compound; case; method; remark; result
the gas-phase protolysis MoF6 + HCl → MoClF5 + HF; -; r²SCAN-D4//ωB97X-D3(BJ); "the same calculation in ωB97M-V missed its lab check on activation energies; part of the path wasn't followed, so the barrier may be higher"; ΔH‡ (298 K, singlet path, vs. separated reactants) 75.3 kJ mol⁻¹
gas-phase reaction Hf(CH3)2Cp2 + HOSiH2OSiH2OH → Hf(OSiH2OSiH2OH)(CH3)2Cp + CpH; "second reactant: a molecular model of a pair of neighbouring silanols; surface modeled: silica"; ωB97M-V//ωB97X-D3(BJ); "not checked against measurements; a proton relay through the neighboring OH wasn't searched, and can be far lower; another of the model's groups binds in the highest saddle, which may lie too low; part of the path wasn't followed, so the barrier may be higher"; ΔH‡ (298 K, singlet path, vs. separated reactants) 44.4 kJ mol⁻¹
the gas-phase reaction ZrCp(NMe2)3 + H2O → Zr(NMe2)3(OH) + CpH; -; CCSD(T)//PBE0-D3(BJ); "not checked against measurements; the barrier from the reactants' complex may be much higher"; ΔH‡ (298 K), one step, relative to separated reactants 82.9 kJ mol⁻¹
the gas-phase protolysis Ir(CH2CHCH2)(CO)3 + HI → IrI(CO)3 + CH3CHCH2; -; r²SCAN-D4//ωB97X-D3(BJ); "the same calculation in ωB97M-V missed its lab check on activation energies; part of the path wasn't followed, so the barrier may be higher"; ΔH‡ (298 K, singlet path, vs. separated reactants) 6.6 kJ mol⁻¹